Calculated properties

binary-encounter-Bethe (BEB) theory on G0W0 levels//ωB97X-D3(BJ) gives gaseous Ru(CO)2(N2) (name: dicarbonyl(dinitrogen)ruthenium) (remark: not checked against measurements) a total electron-impact ionization cross section at 8 eV of 0.188 Å², a total electron-impact ionization cross section at 10 eV of 1.06 Å², a total electron-impact ionization cross section at 12 eV of 2.13 Å², a total electron-impact ionization cross section at 15 eV of 3.49 Å², a total electron-impact ionization cross section at 20 eV of 6.42 Å² and a total electron-impact ionization cross section at 30 eV of 11.0 Å². binary-encounter-Bethe (BEB) theory on G0W0 levels//ωB97X-D3(BJ) predicts that gaseous MoCp(NH2) (name: amido(cyclopentadienyl)molybdenum) (remark: not checked against measurements) has a total electron-impact ionization cross section at 8 eV of 0.827 Å², a total electron-impact ionization cross section at 10 eV of 2.18 Å², a total electron-impact ionization cross section at 12 eV of 3.95 Å², a total electron-impact ionization cross section at 15 eV of 6.81 Å², a total electron-impact ionization cross section at 20 eV of 11.5 Å² and a total electron-impact ionization cross section at 30 eV of 17.7 Å². binary-encounter-Bethe (BEB) theory on G0W0 levels//ωB97X-D3(BJ) predicts that gaseous FeCp(NH2) (name: amido(cyclopentadienyl)iron) (remark: not checked against measurements) has a total electron-impact ionization cross section at 8 eV of 0.0275 Å², a total electron-impact ionization cross section at 10 eV of 0.652 Å², a total electron-impact ionization cross section at 12 eV of 1.66 Å², a total electron-impact ionization cross section at 15 eV of 3.64 Å², a total electron-impact ionization cross section at 20 eV of 7.38 Å² and a total electron-impact ionization cross section at 30 eV of 12.9 Å². binary-encounter-Bethe (BEB) theory on G0W0 levels//ωB97X-D3(BJ) predicts that gaseous Al(EtCp)Me (name: (ethylcyclopentadienyl)(methyl)aluminium) (remark: not checked against measurements) has a total electron-impact ionization cross section at 8 eV of 0.492 Å², a total electron-impact ionization cross section at 10 eV of 1.34 Å², a total electron-impact ionization cross section at 12 eV of 2.62 Å², a total electron-impact ionization cross section at 15 eV of 5.41 Å², a total electron-impact ionization cross section at 20 eV of 10.9 Å² and a total electron-impact ionization cross section at 30 eV of 18.5 Å². binary-encounter-Bethe (BEB) theory on G0W0 levels//ωB97X-D3(BJ) gives gaseous Cr(C6H6)(CO)2 (name: (benzene)dicarbonylchromium) (remark: not checked against measurements; a ground state's spin is unsure) a total electron-impact ionization cross section at 8 eV of 0.503 Å², a total electron-impact ionization cross section at 10 eV of 1.36 Å², a total electron-impact ionization cross section at 12 eV of 2.40 Å², a total electron-impact ionization cross section at 15 eV of 4.44 Å², a total electron-impact ionization cross section at 20 eV of 9.32 Å² and a total electron-impact ionization cross section at 30 eV of 16.8 Å². binary-encounter-Bethe (BEB) theory on G0W0 levels//ωB97X-D3(BJ) gives gaseous Hf(NMe2)3(NEtMe) (name: tris(dimethylamido)(ethylmethylamido)hafnium) (remark: not checked against measurements) a total electron-impact ionization cross section at 8 eV of 0.0849 Å², a total electron-impact ionization cross section at 10 eV of 1.54 Å², a total electron-impact ionization cross section at 12 eV of 3.40 Å², a total electron-impact ionization cross section at 15 eV of 7.70 Å², a total electron-impact ionization cross section at 20 eV of 17.4 Å² and a total electron-impact ionization cross section at 30 eV of 31.0 Å². binary-encounter-Bethe (BEB) theory on G0W0 levels//ωB97X-D3(BJ) gives gaseous TiHF (name: fluorohydridotitanium) (remark: not checked against measurements) a total electron-impact ionization cross section at 8 eV of 0.0181 Å², a total electron-impact ionization cross section at 10 eV of 0.218 Å², a total electron-impact ionization cross section at 12 eV of 0.674 Å², a total electron-impact ionization cross section at 15 eV of 1.41 Å², a total electron-impact ionization cross section at 20 eV of 2.71 Å² and a total electron-impact ionization cross section at 30 eV of 4.28 Å². binary-encounter-Bethe (BEB) theory on G0W0 levels//ωB97X-D3(BJ) gives gaseous AlH(NEtMe) (name: (ethylmethylamido)hydridoaluminium) (remark: not checked against measurements) a total electron-impact ionization cross section at 8 eV of 0.0601 Å², a total electron-impact ionization cross section at 10 eV of 0.685 Å², a total electron-impact ionization cross section at 12 eV of 1.43 Å², a total electron-impact ionization cross section at 15 eV of 3.19 Å², a total electron-impact ionization cross section at 20 eV of 6.72 Å² and a total electron-impact ionization cross section at 30 eV of 11.5 Å². binary-encounter-Bethe (BEB) theory on G0W0 levels//ωB97X-D3(BJ) predicts that gaseous Sc(MeCp) (name: (methylcyclopentadienyl)scandium) (remark: not checked against measurements) has a total electron-impact ionization cross section at 8 eV of 1.47 Å², a total electron-impact ionization cross section at 10 eV of 2.94 Å², a total electron-impact ionization cross section at 12 eV of 4.38 Å², a total electron-impact ionization cross section at 15 eV of 6.73 Å², a total electron-impact ionization cross section at 20 eV of 10.8 Å² and a total electron-impact ionization cross section at 30 eV of 16.1 Å². binary-encounter-Bethe (BEB) theory on Hartree-Fock orbitals with an ωB97M-V threshold gives gaseous MgCl(NEtMe) (name: chloro(ethylmethylamido)magnesium) (remark: not checked against measurements) a total electron-impact ionization cross section at 8 eV of 0.0576 Å², a total electron-impact ionization cross section at 10 eV of 0.502 Å², a total electron-impact ionization cross section at 12 eV of 0.971 Å², a total electron-impact ionization cross section at 15 eV of 2.72 Å², a total electron-impact ionization cross section at 20 eV of 6.35 Å² and a total electron-impact ionization cross section at 30 eV of 11.4 Å². binary-encounter-Bethe (BEB) theory on G0W0 levels//ωB97X-D3(BJ) gives gaseous HfCp(NMe2)2 (name: (cyclopentadienyl)bis(dimethylamido)hafnium) (remark: not checked against measurements) a total electron-impact ionization cross section at 8 eV of 0.836 Å², a total electron-impact ionization cross section at 10 eV of 2.45 Å², a total electron-impact ionization cross section at 12 eV of 4.46 Å², a total electron-impact ionization cross section at 15 eV of 8.27 Å², a total electron-impact ionization cross section at 20 eV of 15.9 Å² and a total electron-impact ionization cross section at 30 eV of 26.5 Å². binary-encounter-Bethe (BEB) theory on G0W0 levels//ωB97X-D3(BJ) predicts that gaseous SnH2(NMe2) (name: (dimethylamido)dihydridotin) (remark: not checked against measurements) has a total electron-impact ionization cross section at 8 eV of 0.0729 Å², a total electron-impact ionization cross section at 10 eV of 0.596 Å², a total electron-impact ionization cross section at 12 eV of 1.36 Å², a total electron-impact ionization cross section at 15 eV of 3.02 Å², a total electron-impact ionization cross section at 20 eV of 6.28 Å² and a total electron-impact ionization cross section at 30 eV of 10.6 Å². binary-encounter-Bethe (BEB) theory on Hartree-Fock orbitals with an ωB97M-V threshold gives gaseous Co(NH2)(chd) (name: amido(1,3-cyclohexadiene)cobalt) (remark: not checked against measurements; its ionization threshold is unsure; a ground state's spin is unsure) a total electron-impact ionization cross section at 8 eV of 0.370 Å², a total electron-impact ionization cross section at 10 eV of 1.34 Å², a total electron-impact ionization cross section at 12 eV of 2.31 Å², a total electron-impact ionization cross section at 15 eV of 4.10 Å² and a total electron-impact ionization cross section at 20 eV of 7.80 Å². binary-encounter-Bethe (BEB) theory on G0W0 levels//ωB97X-D3(BJ) predicts that gaseous Ge(vinyl)3 (name: trivinylgermanium) (remark: not checked against measurements) has a total electron-impact ionization cross section at 8 eV of 0.180 Å², a total electron-impact ionization cross section at 10 eV of 0.561 Å², a total electron-impact ionization cross section at 12 eV of 1.78 Å², a total electron-impact ionization cross section at 15 eV of 4.18 Å², a total electron-impact ionization cross section at 20 eV of 8.59 Å² and a total electron-impact ionization cross section at 30 eV of 14.8 Å². binary-encounter-Bethe (BEB) theory on G0W0 levels//ωB97X-D3(BJ) gives gaseous Hf(MeCp)2(OMe) (name: methoxobis(methylcyclopentadienyl)hafnium) (remark: not checked against measurements) a total electron-impact ionization cross section at 8 eV of 0.911 Å², a total electron-impact ionization cross section at 10 eV of 2.50 Å², a total electron-impact ionization cross section at 12 eV of 4.74 Å², a total electron-impact ionization cross section at 15 eV of 9.22 Å², a total electron-impact ionization cross section at 20 eV of 18.0 Å² and a total electron-impact ionization cross section at 30 eV of 30.3 Å². binary-encounter-Bethe (BEB) theory on G0W0 levels//ωB97X-D3(BJ) predicts that gaseous CoCp(CO)(PH3) (name: carbonyl(cyclopentadienyl)(phosphine)cobalt) (remark: not checked against measurements) has a total electron-impact ionization cross section at 8 eV of 0.303 Å², a total electron-impact ionization cross section at 10 eV of 1.08 Å², a total electron-impact ionization cross section at 12 eV of 2.14 Å², a total electron-impact ionization cross section at 15 eV of 4.29 Å², a total electron-impact ionization cross section at 20 eV of 9.10 Å² and a total electron-impact ionization cross section at 30 eV of 16.4 Å². binary-encounter-Bethe (BEB) theory on G0W0 levels//ωB97X-D3(BJ) gives gaseous TaO(OMe) (name: methoxooxotantalum) (remark: not checked against measurements; spin-contaminated) a total electron-impact ionization cross section at 8 eV of 0.198 Å², a total electron-impact ionization cross section at 10 eV of 0.890 Å², a total electron-impact ionization cross section at 12 eV of 1.50 Å², a total electron-impact ionization cross section at 15 eV of 2.99 Å², a total electron-impact ionization cross section at 20 eV of 5.40 Å² and a total electron-impact ionization cross section at 30 eV of 8.62 Å². binary-encounter-Bethe (BEB) theory on G0W0 levels//ωB97X-D3(BJ) gives gaseous Fe(CO)3(py) (name: tricarbonyl(pyridine)iron) (remark: not checked against measurements) a total electron-impact ionization cross section at 8 eV of 0.314 Å², a total electron-impact ionization cross section at 10 eV of 1.05 Å², a total electron-impact ionization cross section at 12 eV of 1.92 Å², a total electron-impact ionization cross section at 15 eV of 3.78 Å², a total electron-impact ionization cross section at 20 eV of 8.83 Å² and a total electron-impact ionization cross section at 30 eV of 16.9 Å². binary-encounter-Bethe (BEB) theory on Hartree-Fock orbitals with an ωB97M-V threshold gives gaseous Cr(CO)4(N2) (name: tetracarbonyl(dinitrogen)chromium) (remark: not checked against measurements; its ionization threshold is unsure) a total electron-impact ionization cross section at 8 eV of 0.0314 Å², a total electron-impact ionization cross section at 10 eV of 0.417 Å², a total electron-impact ionization cross section at 12 eV of 0.948 Å², a total electron-impact ionization cross section at 15 eV of 1.64 Å², a total electron-impact ionization cross section at 20 eV of 3.62 Å² and a total electron-impact ionization cross section at 30 eV of 8.66 Å². binary-encounter-Bethe (BEB) theory on G0W0 levels//ωB97X-D3(BJ) gives gaseous Al(iBu)2 (name: diisobutylaluminium) (remark: not checked against measurements) a total electron-impact ionization cross section at 8 eV of 0.232 Å², a total electron-impact ionization cross section at 10 eV of 0.804 Å², a total electron-impact ionization cross section at 12 eV of 1.67 Å², a total electron-impact ionization cross section at 15 eV of 4.82 Å², a total electron-impact ionization cross section at 20 eV of 11.3 Å² and a total electron-impact ionization cross section at 30 eV of 20.3 Å². binary-encounter-Bethe (BEB) theory on G0W0 levels//ωB97X-D3(BJ) predicts that gaseous Ti(NH2) (name: amidotitanium) (remark: not checked against measurements) has a total electron-impact ionization cross section at 8 eV of 0.598 Å², a total electron-impact ionization cross section at 10 eV of 1.52 Å², a total electron-impact ionization cross section at 12 eV of 2.45 Å², a total electron-impact ionization cross section at 15 eV of 3.73 Å², a total electron-impact ionization cross section at 20 eV of 5.41 Å² and a total electron-impact ionization cross section at 30 eV of 7.25 Å². binary-encounter-Bethe (BEB) theory on G0W0 levels//ωB97X-D3(BJ) predicts that gaseous La(NH2)(NEtMe)2 (name: amidobis(ethylmethylamido)lanthanum) (remark: not checked against measurements) has a total electron-impact ionization cross section at 8 eV of 0.249 Å², a total electron-impact ionization cross section at 10 eV of 1.57 Å², a total electron-impact ionization cross section at 12 eV of 3.36 Å², a total electron-impact ionization cross section at 15 eV of 7.04 Å², a total electron-impact ionization cross section at 20 eV of 14.3 Å² and a total electron-impact ionization cross section at 30 eV of 24.3 Å². binary-encounter-Bethe (BEB) theory on G0W0 levels//ωB97X-D3(BJ) predicts that gaseous MnCl(CO)2 (name: dicarbonylchloromanganese) (remark: not checked against measurements) has a total electron-impact ionization cross section at 8 eV of 0.0675 Å², a total electron-impact ionization cross section at 10 eV of 0.270 Å², a total electron-impact ionization cross section at 12 eV of 0.879 Å², a total electron-impact ionization cross section at 15 eV of 2.22 Å², a total electron-impact ionization cross section at 20 eV of 4.61 Å² and a total electron-impact ionization cross section at 30 eV of 8.56 Å². binary-encounter-Bethe (BEB) theory on G0W0 levels//ωB97X-D3(BJ) predicts that gaseous TaClBr2 (name: dibromochlorotantalum) (remark: not checked against measurements; a ground state's spin is unsure) has a total electron-impact ionization cross section at 8 eV of 0.0619 Å², a total electron-impact ionization cross section at 10 eV of 0.428 Å², a total electron-impact ionization cross section at 12 eV of 1.14 Å², a total electron-impact ionization cross section at 15 eV of 4.01 Å², a total electron-impact ionization cross section at 20 eV of 8.42 Å² and a total electron-impact ionization cross section at 30 eV of 13.5 Å². binary-encounter-Bethe (BEB) theory on G0W0 levels//ωB97X-D3(BJ) gives gaseous Rh(allyl)3 (name: tris(allyl)rhodium) (remark: not checked against measurements) a total electron-impact ionization cross section at 8 eV of 0.0835 Å², a total electron-impact ionization cross section at 10 eV of 1.42 Å², a total electron-impact ionization cross section at 12 eV of 3.39 Å², a total electron-impact ionization cross section at 15 eV of 7.21 Å², a total electron-impact ionization cross section at 20 eV of 14.3 Å² and a total electron-impact ionization cross section at 30 eV of 24.1 Å². binary-encounter-Bethe (BEB) theory on G0W0 levels//ωB97X-D3(BJ) predicts that gaseous Mo(acac)3 (name: tris(acetylacetonato)molybdenum) (remark: not checked against measurements) has a total electron-impact ionization cross section at 8 eV of 0.397 Å², a total electron-impact ionization cross section at 10 eV of 1.80 Å², a total electron-impact ionization cross section at 12 eV of 4.11 Å², a total electron-impact ionization cross section at 15 eV of 9.17 Å², a total electron-impact ionization cross section at 20 eV of 20.8 Å² and a total electron-impact ionization cross section at 30 eV of 37.7 Å². binary-encounter-Bethe (BEB) theory on G0W0 levels//ωB97X-D3(BJ) gives gaseous Al(Me-amd) (name: (N,N'-dimethylacetamidinato)aluminium) (remark: not checked against measurements) a total electron-impact ionization cross section at 8 eV of 0.460 Å², a total electron-impact ionization cross section at 10 eV of 1.62 Å², a total electron-impact ionization cross section at 12 eV of 2.71 Å², a total electron-impact ionization cross section at 15 eV of 4.75 Å², a total electron-impact ionization cross section at 20 eV of 8.86 Å² and a total electron-impact ionization cross section at 30 eV of 14.5 Å². binary-encounter-Bethe (BEB) theory on G0W0 levels//ωB97X-D3(BJ) gives gaseous CuCp(py) (name: (cyclopentadienyl)(pyridine)copper) (remark: not checked against measurements) a total electron-impact ionization cross section at 8 eV of 0.456 Å², a total electron-impact ionization cross section at 10 eV of 1.40 Å², a total electron-impact ionization cross section at 12 eV of 2.64 Å², a total electron-impact ionization cross section at 15 eV of 5.71 Å², a total electron-impact ionization cross section at 20 eV of 11.4 Å² and a total electron-impact ionization cross section at 30 eV of 20.2 Å². binary-encounter-Bethe (BEB) theory on G0W0 levels//ωB97X-D3(BJ) gives gaseous SnMe2(vinyl) (name: dimethyl(vinyl)tin) (remark: not checked against measurements) a total electron-impact ionization cross section at 8 eV of 0.107 Å², a total electron-impact ionization cross section at 10 eV of 0.497 Å², a total electron-impact ionization cross section at 12 eV of 1.59 Å², a total electron-impact ionization cross section at 15 eV of 3.54 Å², a total electron-impact ionization cross section at 20 eV of 7.49 Å² and a total electron-impact ionization cross section at 30 eV of 12.7 Å². binary-encounter-Bethe (BEB) theory on G0W0 levels//ωB97X-D3(BJ) gives gaseous ZrH(iPr)3 (name: hydridotriisopropylzirconium) (remark: not checked against measurements) a total electron-impact ionization cross section at 8 eV of 0.000621 Å², a total electron-impact ionization cross section at 10 eV of 1.30 Å², a total electron-impact ionization cross section at 12 eV of 2.94 Å², a total electron-impact ionization cross section at 15 eV of 6.76 Å², a total electron-impact ionization cross section at 20 eV of 14.6 Å² and a total electron-impact ionization cross section at 30 eV of 25.3 Å². binary-encounter-Bethe (BEB) theory on G0W0 levels//ωB97X-D3(BJ) gives gaseous InH2 (name: indium dihydride) (remark: not checked against measurements) a total electron-impact ionization cross section at 8 eV of 0.0615 Å², a total electron-impact ionization cross section at 10 eV of 0.431 Å², a total electron-impact ionization cross section at 12 eV of 0.967 Å², a total electron-impact ionization cross section at 15 eV of 1.85 Å², a total electron-impact ionization cross section at 20 eV of 3.12 Å² and a total electron-impact ionization cross section at 30 eV of 4.56 Å². binary-encounter-Bethe (BEB) theory on G0W0 levels//ωB97X-D3(BJ) predicts that gaseous ZrEtCl (name: chloro(ethyl)zirconium) (remark: not checked against measurements; a ground state's spin is unsure) has a total electron-impact ionization cross section at 8 eV of 0.518 Å², a total electron-impact ionization cross section at 10 eV of 1.40 Å², a total electron-impact ionization cross section at 12 eV of 2.49 Å², a total electron-impact ionization cross section at 15 eV of 4.80 Å², a total electron-impact ionization cross section at 20 eV of 8.38 Å² and a total electron-impact ionization cross section at 30 eV of 12.8 Å².